r²SCAN+rVV10 run on orthorhombic AuIn2Te [Pmn2_1] finished: reflectivity for light of wavelength 450 nm = 57 %, reflectivity for light of wavelength 550 nm = 60 %, reflectivity for light of wavelength 633 nm = 57 %, reflectivity for light of wavelength 650 nm = 57 %
r²SCAN run on rhombohedral VRh4Zn3 [R-3m] finished: reflectivity for light of wavelength 450 nm = 65 %, reflectivity for light of wavelength 550 nm = 62 %, reflectivity for light of wavelength 633 nm = 64 %, reflectivity for light of wavelength 650 nm = 64 %
r²SCAN run on orthorhombic Ba3Ag9Zn2 [Immm] finished: reflectivity for light of wavelength 450 nm = 61 %, reflectivity for light of wavelength 550 nm = 63 %, reflectivity for light of wavelength 633 nm = 66 %, reflectivity for light of wavelength 650 nm = 66 %
r²SCAN+rVV10 run on hexagonal GST [P-3m1] finished: reflectivity for light of wavelength 450 nm = 74 %, reflectivity for light of wavelength 550 nm = 71 %, reflectivity for light of wavelength 633 nm = 70 %, reflectivity for light of wavelength 650 nm = 69 %
r²SCAN run on orthorhombic Au2SnSb [Pmmm] finished: reflectivity for light of wavelength 450 nm = 84 %, reflectivity for light of wavelength 550 nm = 82 %, reflectivity for light of wavelength 633 nm = 77 %, reflectivity for light of wavelength 650 nm = 78 %
r²SCAN run on orthorhombic Sr5LaZn6 [Cmmm] finished: reflectivity for light of wavelength 450 nm = 55 %, reflectivity for light of wavelength 550 nm = 64 %, reflectivity for light of wavelength 633 nm = 61 %, reflectivity for light of wavelength 650 nm = 61 %
r²SCAN run on tetragonal Sc2Ni9Sn [P4/mmm] finished: reflectivity for light of wavelength 450 nm = 52 %, reflectivity for light of wavelength 550 nm = 61 %, reflectivity for light of wavelength 633 nm = 64 %, reflectivity for light of wavelength 650 nm = 64 %
r²SCAN run on SrRhAl5 [P4/mmm] finished: reflectivity for light of wavelength 450 nm = 57 %, reflectivity for light of wavelength 550 nm = 58 %, reflectivity for light of wavelength 633 nm = 58 %, reflectivity for light of wavelength 650 nm = 57 %
r²SCAN+rVV10 run on monoclinic Sr3Pt2Sb4 [C2/m] finished: reflectivity for light of wavelength 450 nm = 44 %, reflectivity for light of wavelength 550 nm = 40 %, reflectivity for light of wavelength 633 nm = 40 %, reflectivity for light of wavelength 650 nm = 41 %
r²SCAN run on tetragonal Hf2Rh4Pd2B [I4/mmm] finished: reflectivity for light of wavelength 450 nm = 54 %, reflectivity for light of wavelength 550 nm = 52 %, reflectivity for light of wavelength 633 nm = 56 %, reflectivity for light of wavelength 650 nm = 55 %
r²SCAN run on tetragonal Sc2MgFeC [P4/mmm] finished: reflectivity for light of wavelength 450 nm = 46 %, reflectivity for light of wavelength 550 nm = 44 %, reflectivity for light of wavelength 633 nm = 49 %, reflectivity for light of wavelength 650 nm = 48 %
r²SCAN run on tetragonal La2Pt4InSi3 [P-4m2] finished: reflectivity for light of wavelength 450 nm = 44 %, reflectivity for light of wavelength 550 nm = 41 %, reflectivity for light of wavelength 633 nm = 50 %, reflectivity for light of wavelength 650 nm = 53 %
r²SCAN run on ZrMnPt2 [I4/mmm] finished: reflectivity for light of wavelength 450 nm = 49 %, reflectivity for light of wavelength 550 nm = 52 %, reflectivity for light of wavelength 633 nm = 61 %, reflectivity for light of wavelength 650 nm = 62 %
r²SCAN run on tetragonal MnNiRh4Ga2 [P4/mmm] finished: reflectivity for light of wavelength 450 nm = 55 %, reflectivity for light of wavelength 550 nm = 55 %, reflectivity for light of wavelength 633 nm = 56 %, reflectivity for light of wavelength 650 nm = 56 %
r²SCAN run on Y5PtIn2 [Pbam] finished: reflectivity for light of wavelength 450 nm = 41 %, reflectivity for light of wavelength 550 nm = 52 %, reflectivity for light of wavelength 633 nm = 57 %, reflectivity for light of wavelength 650 nm = 57 %
r²SCAN run on monoclinic AgAu3Ga2 [C2/c] finished: reflectivity for light of wavelength 450 nm = 69 %, reflectivity for light of wavelength 550 nm = 73 %, reflectivity for light of wavelength 633 nm = 74 %, reflectivity for light of wavelength 650 nm = 74 %
r²SCAN run on tetragonal La2Ni3PtSb4 [P-4m2] finished: reflectivity for light of wavelength 450 nm = 43 %, reflectivity for light of wavelength 550 nm = 48 %, reflectivity for light of wavelength 633 nm = 51 %, reflectivity for light of wavelength 650 nm = 51 %
r²SCAN run on orthorhombic La3Ga8 [Immm] finished: reflectivity for light of wavelength 450 nm = 54 %, reflectivity for light of wavelength 550 nm = 56 %, reflectivity for light of wavelength 633 nm = 57 %, reflectivity for light of wavelength 650 nm = 57 %
r²SCAN run on tetragonal LaZn3Ga [I4mm] finished: reflectivity for light of wavelength 450 nm = 55 %, reflectivity for light of wavelength 550 nm = 55 %, reflectivity for light of wavelength 633 nm = 53 %, reflectivity for light of wavelength 650 nm = 52 %
r²SCAN run on tetragonal NdCo2Ge2 [I4/mmm] finished: reflectivity for light of wavelength 450 nm = 40 %, reflectivity for light of wavelength 550 nm = 44 %, reflectivity for light of wavelength 633 nm = 44 %, reflectivity for light of wavelength 650 nm = 45 %
r²SCAN run on orthorhombic Mg5Pd2Pt [Pbam] finished: reflectivity for light of wavelength 450 nm = 59 %, reflectivity for light of wavelength 550 nm = 68 %, reflectivity for light of wavelength 633 nm = 73 %, reflectivity for light of wavelength 650 nm = 75 %
r²SCAN run on rhombohedral Sr2Cu2Zn15 [R-3m] finished: reflectivity for light of wavelength 450 nm = 67 %, reflectivity for light of wavelength 550 nm = 68 %, reflectivity for light of wavelength 633 nm = 68 %, reflectivity for light of wavelength 650 nm = 69 %
r²SCAN run on L21 TmAg2In finished: reflectivity for light of wavelength 450 nm = 53 %, reflectivity for light of wavelength 550 nm = 63 %, reflectivity for light of wavelength 633 nm = 57 %, reflectivity for light of wavelength 650 nm = 57 %
r²SCAN+rVV10 run on Ca7Bi3N2 [I4/mmm] finished: reflectivity for light of wavelength 450 nm = 32 %, reflectivity for light of wavelength 550 nm = 24 %, reflectivity for light of wavelength 633 nm = 20 %, reflectivity for light of wavelength 650 nm = 19 %